Simulation summary

Within rev-vdW-DF2, beta-SnS (space group Cmcm, #63) is found to have a magnetic moment of 0.0 μ_B/atom.